{"formula": "intermetallic Mg2In7", "sg": "C2/m, No. 12", "case": "(11-2) surface", "xc": "r²SCAN", "E_surf [J/m²]": 0.43}
{"formula": "ThRhSi3", "sg": "I4mm", "case": "(112) surface", "xc": "r²SCAN", "E_surf [J/m²]": 1.36}
{"formula": "Sr2BiTaO6", "sg": "C2/m", "case": "(001) surface", "xc": "r²SCAN", "remark": "perhaps lowered by a distortion", "E_surf [J/m²]": 0.58}
{"formula": "lanthanum zinc silicide (La3ZnSi3)", "sg": "Cmcm, No. 63", "case": "(001) surface", "xc": "r²SCAN", "E_surf [J/m²]": 0.72}